First-principles data

HSE06 run on CaRb2Cl2I2 [I4/mmm, no. 139], (100) surface, thickness t = 13.3 Å finished: E_vac − E_CBM = 1.46 eV